[PBEsol] LaRhSn3 in I4mm, (100) surface, 4.7 Å thick film: vacuum work function = 4.2 eV
[PBEsol] HgP2 in P63/mmc, (11-20) surface, 8.2 Å film: vacuum work function = 4.7 eV
[LDA] HgAsP in P3m1, (11-20) surface, 10.5 Å thick film: vacuum work function = 4.9 eV
[LDA] RuRh2Pt6 in C2/m, (001) surface, 7.8 Å film: vacuum work function = 5.1 eV